[HSE06-D3//r2SCAN+rVV10] adsorbed MoO2Cl2 on clean GaP(110), molecularly adsorbed at 0.80 per nm² (remark: the same calculation in r2SCAN+rVV10 missed its lab check): E_ads (negative for stable adsorption) = -1.82 eV
[r2SCAN+rVV10] N adatom on a bare Ag(111) slab, adsorbate surface density 0.87 × 10¹⁸ m⁻² (remark: this method missed its lab check): E_ads (negative for stable adsorption) = -1.89 eV, ΔE_ads relative to ½ N2(g) = 2.90 eV
[RPBE-D3//r2SCAN+rVV10] TaCl5 adsorbed on fluorinated bixbyite Y2O3(111) with 3.1 bridging F per nm², molecularly adsorbed at 0.52 per nm² (remark: not checked against measurements): E_ads (negative for stable adsorption) = -2.50 eV
[HSE06-D3//r2SCAN+rVV10] WF6 on Ge(100)-(2×1) bearing a SH–H pair on every dimer in the same-side (non-alternating) arrangement along the row, molecularly adsorbed at 0.78 per nm² (remark: not checked against measurements; the gap nearly closes, so it's sensitive to the cell and method): E_ads (negative for stable adsorption) = -0.40 eV
[optB88-vdW//rev-vdW-DF2] Mo((CH3)3CN)2(N(CH3)2)2 adsorbed on Mo(321) precovered with 16.2 B per nm², surface cell area 1.67 nm² (remark: the same calculation in rev-vdW-DF2 missed its lab check on clean surfaces; an adsorbed state may be short-lived): adsorption energy (negative values indicate binding) = -4.22 eV
[r2SCAN+rVV10//rev-vdW-DF2] TiF4 adsorbed on Al-terminated γ-TiAl(110) precovered with 6.6 C2H5 per nm², 1.37 nm² cell (remark: the same calculation in rev-vdW-DF2 missed its lab check on clean surfaces; the surface itself rearranges; the layer rearranges into a higher form than its reference, and a lower one may exist; may include a further rebuilding of the surface; the slab's lower magnetic state isn't used): adsorption energy (negative values indicate binding) = -0.64 eV, adsorption energy penalty vs. the clean surface (positive = weaker binding) = 2.25 eV
[rev-vdW-DF2] AlHI2(ads) on Ni2Al3(10-11) with Al termination (remark: this method missed its lab check): adsorption energy (negative values indicate binding) = -2.71 eV, formation energy (reference species: Al(s), HI(g), H2(g)) = -4.13 eV
[optB88-vdW//rev-vdW-DF2] H2O adsorbate on Ru(0001) predosed with 2.9 tmm per square nanometre, 1.02 nm² cell, tmm: trimethylenemethane (remark: the same calculation in rev-vdW-DF2 missed its lab check on clean surfaces): adsorption energy (negative values indicate binding) = -0.23 eV
[RPBE//rev-vdW-DF2] SiHF3 on Pt(111) (remark: the same calculation in rev-vdW-DF2 missed its lab check; some starts fell apart, so it may be short-lived): adsorption energy (negative values indicate binding) = 0.14 eV, E_f [HF(g)/SiH4(g)/H2(g) reference] = -3.38 eV
[HSE06-D3//r2SCAN+rVV10] adsorbed RuO4 on rutile TiO2(110) after fluorination to 5.2 terminal plus 5.2 bridging F per nm², molecularly adsorbed at 0.87 per nm² (remark: not checked against measurements; depends on the slab's thickness; the surface is metastable, as it has a lower form): E_ads (negative for stable adsorption) = -0.45 eV
[rev-vdW-DF2] SiH3Cl adsorbed on Si-terminated tetragonal WSi2(112) precovered with 4.0 N(CH3)2 per nm², surface cell area 1.24 nm² (remark: this method missed its lab check on clean surfaces): adsorption energy (negative values indicate binding) = -0.31 eV, adsorption energy penalty vs. the clean surface (positive = weaker binding) = 0.03 eV
[ωB97M-V//r2SCAN+rVV10] NF3 adsorbed on fluorinated bixbyite In2O3(111) with 3.4 bridging F per nm², molecularly adsorbed at 0.56 per nm² (remark: not checked against measurements; at best metastable, as a reacted form is lower in r2SCAN+rVV10): E_ads (negative for stable adsorption) = -0.41 eV
[RPBE//rev-vdW-DF2] SiCl3N(CH3)2–NiSi(010) adsorption system (nickel/silicon surface termination, Miller indices in the b < a < c setting) (remark: the same calculation in rev-vdW-DF2 missed its lab check): adsorption energy (negative values indicate binding) = 0.48 eV, formation energy against CH4(g), NH3(g), SiH4(g), HCl(g) and H2(g) = 0.29 eV
[vdW-DF2] trimethylindium molecule adsorbed on the bare (100) surface of ZrN, molecularly adsorbed at 0.73 per nm² (remark: the same calculation in r2SCAN+rVV10 missed its lab check; at best metastable, as a reacted form is lower in r2SCAN+rVV10): E_ads (negative for stable adsorption) = -1.07 eV
[ωB97M-V//r2SCAN+rVV10] ClF3/monolayer WSe2, freestanding, molecularly adsorbed at 0.66 per nm² (remark: not checked against measurements): E_ads (negative for stable adsorption) = -0.17 eV
[r2SCAN+rVV10] Sn(NMe2)4 adsorbed on bare β-Si3N4(0001), molecularly adsorbed at 0.67 per nm² (remark: not checked against measurements; the surface is metastable, as it has a lower form): E_ads (negative for stable adsorption) = -5.89 eV